Compound, Symmetry, Case, Method, Result
Nb2SeTe7W2, P3m1, "Te-site Sb (Sb_Te) (site 6 of 7), sublattice concentration 1/21", rSCAN, density of states within about 0.4 eV of the Fermi energy 0.514 states/eV per atom
(100)-oriented Cd4MgS3Te2 surface, I-4m2, 8.6 Å thick film, HSE06, electron affinity (EA) 3.80 eV